## CaPt3B (space group P-6m2), neutral Pt vacancy, simulation box of 30 atoms
mTASK results
density of electronic states g(E) within roughly 0.4 eV on either side of the Fermi level: 0.202 states/eV per atom

## CoNi (space group R-3m)
HSE06 hybrid DFT results
remark: doubtful: it includes the strain energy of another functional's geometry
enthalpy of formation: -0.01 eV per atom

## Pd3Au4Bi (space group I4/mmm), Ag substituting for Pd (next to 8 Au and 4 Pd), 1 in 15
EV93 results
density of electronic states g(E) within roughly 0.4 eV on either side of the Fermi level: 0.419 states/eV per atom

## Y2NiAl8 (space group P4/mmm), neutral Y vacancy, simulation box of 33 atoms
r2SCAN meta-GGA results
density of electronic states g(E) within roughly 0.4 eV on either side of the Fermi level: 0.292 states/eV per atom

## In6N3PAs2 (space group P31m), (10-10) surface, 17.3 Å film
HSE06 hybrid DFT results
remark: doubtful: it includes the strain energy of another functional's geometry
E_surf: 0.04 J m-2

## WRh5 (space group Amm2)
DFT (PBEsol) results
elastic Debye temperature θD: 430.5 K

## (001)-oriented ScSbO4 surface (space group P2_1/c), d_slab = 7.9 Å
HSE06 hybrid DFT results
E_surf: 1.48 J m-2

## In2GaAlO6 (space group P1), neutral O interstitial, 30-atom cell, from the pure elements
DFT (PBEsol) results
remark: doubtful: it relaxed to a cell whose proportions differ from the given one's by over 8%
formation energy E_f: 1.25 eV

## InGaS2 (space group Cm), 2D form, layer count 2
HSE06+D3 results
remark: doubtful
conduction band minimum below the vacuum level: 3.25 eV

## MgYCu (space group P-62m), Y-site Lu, 11.1% Lu doping
DFT (PBEsol) results
density of electronic states g(E) within roughly 0.4 eV on either side of the Fermi level: 0.842 states/eV per atom

## BaGaSnSb3 (space group P2_1/m), neutral Sb vacancy (next to 3 Sn), supercell size: 24 atoms, reference: pure elements
SevenNet-0 (machine-learned potential) results
formation energy E_f: 0.42 eV

## (010)-oriented PbCdSn2Te4 surface (space group C2/m), d_slab = 11.1 Å
r2SCAN meta-GGA results
computed min. direct gap: 0.508 eV